Within r2SCAN meta-GGA, the recoil ejection of HfCl4 from the surface of initially bare amorphous HfO₂, with O replaced by 2 Cl at 5.0 per nm² (outward normal kick, whole HfCl₄ moiety with shared ligands, anchored by 1 Hf-O, 1 Hf-Cl and 1 Cl-Hf bonds, Hf 1.94 Å below the highest atom, 1.19 nm² cell, 0 K) (remark: a learned potential made the glass) is found to have a mean partial charge from Bader analysis on the chlorine attached to it before momentum transfer of -0.69 e, a mean partial charge from Bader analysis on the hafnium attached to it before momentum transfer of 2.53 e and a mean partial charge from Bader analysis on the oxygen attached to it before momentum transfer of -1.34 e.